Simulation summary

formula	symmetry	method	result
Cu2FeO7Rh3	R3m, rhombohedral	HSE	calculated minimum direct energy gap 1.74 eV; D_calc 6.78 g/cc; decomposition energy (negative if stable) 18 meV/atom
YMgAuO3	R-3m	r²SCAN	decomposition energy (negative if stable) 84 meV/atom
CoF3	C2/c, monoclinic	r2SCAN+U	magnetic moment per atom 0.00 Bohr magnetons per atom
Ba2MoN2	P-1, triclinic	r²SCAN	formation enthalpy -0.72 eV/atom
MnN5Y4	Cmcm, orthorhombic	r²SCAN	mean atomic volume 13.6 Å³ per atom
PdTiO4	I-4m2	r2SCANh	formation enthalpy -1.74 eV/atom
GeTcO4	P21/c	HSE	calculated band gap 2.54 eV
BeSi3Th2	Fmmm, orthorhombic	r²SCAN	D_calc 7.85 g/cc; decomposition energy (negative if stable) 9 meV/atom; cohesive energy per atom 5.60 eV/atom; N(EF) 0.85 per eV per atom